{"formula": "amorphous InGaZnO4 (a-InGaZnO4)", "case": "In atom (bonded to 6 O and 1 H; to 6 O without the defect; 1.93 Å from the defect) at interstitial H (charge -1; as H on metal; nearest metals Zn at 1.7 Å, In at 1.9 Å, Zn at 2.4 Å, In at 3.1 Å and Ga at 3.5 Å)", "xc": "r²SCAN", "remark": "not checked against measurements; a learned potential made the glass; usually not the lowest form at this charge; without the cell's charged background, about 0.2 eV higher per unit of positive charge; with the core hole its sign may differ", "initial-state In 1s binding-energy shift (relative to its element's mean in the defect-free film) [eV]": -0.04, "initial-state In 1s binding-energy shift (relative to the same atom without the defect) [eV]": -0.07}
{"formula": "amorphous indium-gallium oxide (2:1 In:Ga)", "case": "In atom (bonded to 6 O; 3.52 Å from the defect) at interstitial H (charge -1; as H on metal; nearest metals In at 1.8 Å, In at 2.2 Å, Ga at 2.3 Å, In at 2.6 Å and Ga at 3.5 Å)", "xc": "r²SCAN", "remark": "not checked against measurements; a learned potential made the glass; usually not the lowest form at this charge; without the cell's charged background, about 0.2 eV higher per unit of positive charge; with the core hole its sign may differ", "initial-state In 1s binding-energy shift (relative to its element's mean in the defect-free film) [eV]": -0.33, "initial-state In 1s binding-energy shift (relative to the same atom without the defect) [eV]": -0.09}
{"formula": "a-In–Ga–Zn–O with cation ratio In:Ga:Zn = 2:2:1", "case": "In atom (bonded to 6 O; 2.63 Å from the defect) at interstitial H (charge +1; as a hydroxyl; nearest metals Ga at 2.3 Å, Ga at 2.3 Å, Zn at 2.4 Å, Zn at 2.5 Å and In at 2.6 Å)", "xc": "r²SCAN", "remark": "not checked against measurements; a learned potential made the glass; includes a lasting rearrangement of the glass; without the cell's charged background, about 0.2 eV higher per unit of positive charge; with the core hole its sign may differ", "initial-state In 1s binding-energy shift (relative to its element's mean in the defect-free film) [eV]": -0.15, "initial-state In 1s binding-energy shift (relative to the same atom without the defect) [eV]": -0.04}
{"formula": "a-In–Ga–Zn–O with cation ratio In:Ga:Zn = 5:1:6", "case": "In atom (bonded to 4 O; 3.56 Å from the defect) at interstitial H (charge -1; as a hydroxyl; nearest metals Zn at 2.4 Å, Zn at 2.5 Å, In at 2.7 Å, Zn at 2.9 Å and Zn at 3.3 Å)", "xc": "r²SCAN", "remark": "not checked against measurements; a learned potential made the glass; it may ionize in a larger cell; metals trap two of the electrons, and in HSE06 such forms are almost never as stable as charge +1; without the cell's charged background, about 0.2 eV higher per unit of positive charge; with the core hole its sign may differ", "initial-state In 1s binding-energy shift (relative to its element's mean in the defect-free film) [eV]": 0.33, "initial-state In 1s binding-energy shift (relative to the same atom without the defect) [eV]": 0.09}
{"formula": "a-In–Ga–Zn–O with cation ratio In:Ga:Zn = 4:1:1", "case": "In atom (bonded to 5 O and 1 H; to 6 O without the defect; 2.10 Å from the defect) at an O vacancy holding one H (charge +1; as H on metal; the missing O was bonded to 3 In and 1 Zn; nearest metals Zn at 1.9 Å, In at 2.1 Å, In at 2.2 Å, In at 2.4 Å and In at 3.6 Å)", "xc": "r²SCAN", "remark": "not checked against measurements; a learned potential made the glass; without the cell's charged background, about 0.2 eV higher per unit of positive charge; with the core hole its sign may differ", "initial-state In 1s binding-energy shift (relative to its element's mean in the defect-free film) [eV]": -0.40, "initial-state In 1s binding-energy shift (relative to the same atom without the defect) [eV]": 0.40}
{"formula": "amorphous indium-gallium oxide (3:1 In:Ga)", "case": "In atom (bonded to 6 O; 3.53 Å from the defect) at an O vacancy holding one H (charge -1; as H on metal; the missing O was bonded to 3 In and 1 Ga; nearest metals In at 2.0 Å, Ga at 2.1 Å, In at 2.5 Å, In at 3.3 Å and In at 3.6 Å)", "xc": "r²SCAN", "remark": "not checked against measurements; a learned potential made the glass; it may ionize in a larger cell; metals trap two of the electrons, and in HSE06 such forms are almost never as stable as charge +1; includes a lasting rearrangement of the glass; without the cell's charged background, about 0.2 eV higher per unit of positive charge; with the core hole its sign may differ", "initial-state In 1s binding-energy shift (relative to its element's mean in the defect-free film) [eV]": -0.40, "initial-state In 1s binding-energy shift (relative to the same atom without the defect) [eV]": 0.18}
{"formula": "amorphous In-Ga-Zn oxide (In:Ga:Zn = 1:3:2)", "case": "In atom (bonded to 5 O and 1 H; to 5 O without the defect; 2.23 Å from the defect) at an O vacancy holding two H (charge +2; as one H on metal and a hydroxyl; the missing O was bonded to 2 In and 1 Ga; nearest metals Ga at 1.9 Å, In at 2.1 Å, In at 2.2 Å, Ga at 3.2 Å and Ga at 3.2 Å)", "xc": "r²SCAN", "remark": "not checked against measurements; a learned potential made the glass; without the cell's charged background, about 0.2 eV higher per unit of positive charge; with the core hole its sign may differ", "initial-state In 1s binding-energy shift (relative to its element's mean in the defect-free film) [eV]": 0.68, "initial-state In 1s binding-energy shift (relative to the same atom without the defect) [eV]": 0.76}
{"formula": "a-In–Ga–Zn–O with cation ratio In:Ga:Zn = 3:1:1", "case": "In atom (bonded to 5 O; to 6 O without the defect; 2.39 Å from the defect) at an O vacancy (charge 0; the missing O was bonded to 3 In and 1 Ga; nearest metals Ga at 1.6 Å, In at 1.8 Å, In at 2.4 Å, In at 2.7 Å and In at 3.4 Å)", "xc": "r²SCAN", "remark": "not checked against measurements; a learned potential made the glass; with the core hole its sign may differ", "initial-state In 1s binding-energy shift (relative to its element's mean in the defect-free film) [eV]": -0.06, "initial-state In 1s binding-energy shift (relative to the same atom without the defect) [eV]": 0.21}